First-principles data

reaction Rh(MeCp)* → Rh(cyclo[C(CH2)CHCHCHCH])* + H* on Rh(211) by RPBE//rev-vdW-DF2 (remark: this method puts whole depositions too far uphill) -> reaction energy at infinite separation of the adsorbed species -0.11 eV
dissociation of adsorbed C₂H₄ into 2 adsorbed CH₂ on Ru/Si-terminated CsCl-type RuSi(110) by r2SCAN+rVV10//rev-vdW-DF2 (remark: not checked against measurements) -> reaction energy at infinite separation of the adsorbed species 1.06 eV
otherwise H-covered 4H-SiC(000-1) with bilayer steps, reaction N2(g) → N2* (addition to dangling bonds; one N atom bonds to each site) at an atom of a step's edge and the lower terrace's nearest (bare Si and bare C), 2.62 nm² cell by HSE06-D3(BJ)//r2SCAN+rVV10 (remark: not checked against measurements) -> energy of the product relative to the separated reactants -0.79 eV
OSG network (SiCOH) of composition Si₂₂C₂₂O₃₃H₆₆ with as many CH3 groups as silicon atoms, reaction Si-CH3 + HCl → Si-Cl + CH4 of one molecule with one Si-CH3 bond, at one 1.84 Å bond picked for a low transition state, with the attacked Si bonded to 3 O and 1 C, and the leaving C to 3 H and 1 Si at angles of 111°, 111° and 112° to the bond by r2SCAN+rVV10 (remark: this method missed its lab check on reaction energies; the glass is a bond-switching model) -> E_products − E_reactants (free molecule and empty glass as reactants, byproduct removed to the gas phase) -1.04 eV
dissociation of SiH₃N(C(CH₃)(NCH(CH₃)₂))(CH(CH₃)₂)* into iPr-amd* and SiH₃* on Si-terminated CoSi₂(111), iPr-amd: N,N'-diisopropylacetamidinate by rev-vdW-DF2 (remark: not checked against measurements) -> reaction energy at infinite separation of the adsorbed species -1.13 eV
amorphous HfO₂ surface with an OH density of 6.7 nm⁻², reaction O-H* + Hf(NMe2)4 → O-Hf(NMe2)3* + HNMe2 (Hf(NMe2)4 = tetrakis(dimethylamido)hafnium) at a full inhibitor layer of butylphosphonic acid (bound by BuPO3H2 + OH* → PC4H10O3* + H2O; 3.3 per nm²), less one molecule per cell,, 1.19 nm² cell by optB88-vdW//r2SCAN+rVV10 (remark: not checked against measurements; one patch of a glass that a learned potential made; other bonds change too) -> ΔEr for forming the adsorbed products from the non-interacting reactants -2.90 eV, overall reaction energy, separated reactants to separated products -2.66 eV
O atom transfer from adsorbed CH₃C(CH₃)O to the Si-terminated C54-TiSi₂(111) surface, leaving CH₃CCH₃* by r2SCAN+rVV10//rev-vdW-DF2 (remark: not checked against measurements) -> reaction energy at infinite separation of the adsorbed species -0.56 eV
reaction RuO(chd)* → Ru(chd)* + O* on Ru(10-15), chd: 1,3-cyclohexadiene by RPBE//rev-vdW-DF2 (remark: this method puts whole depositions too far uphill) -> reaction energy at infinite separation of the adsorbed species -0.65 eV